First-principles data

At the DFT-PBEsol level, Sc₄Sb₃Se (Pm3̄m) shows a bulk modulus K of 76 GPa. According to MACE-MPA-0 (machine-learned potential), MoSi₃C₄ (P3m1) has a bulk modulus K of 190 GPa. At the PET-OMat-S (machine-learned potential) level, BaAuP (I4₁md) shows a bulk modulus K of 61 GPa. According to DFT-PBEsol, AgZr₄InC₂ (P6̄m2) has a bulk modulus K of 125 GPa. According to rVV10, NbOIBr₂ (C2) has a bulk modulus K of 20 GPa. According to DFT (LDA), MgSc₂Al (Fm3̄m) has a bulk modulus K of 73 GPa. At the DFT-r2SCAN level, ordered Hf₀.₅Zr₀.₅O₂ (I4₁/a) shows a bulk modulus K of 197 GPa. According to DFT-PBEsol, Ba₂HfO₄ (Pbam) has a bulk modulus K of 107 GPa. At the DFT-HSE06 level, NaIH6 (R-3m) shows a bulk modulus K of 10 GPa. At the DFT-PBEsol level, Sr₂MgAu (R3m) shows a bulk modulus K of 21 GPa. At the rVV10 level, SnB2O3H2 (P31m) shows a bulk modulus K of 55 GPa. According to SevenNet-0 (machine-learned potential), Y₄NO₃ (Pm3̄m) has a bulk modulus K of 155 GPa.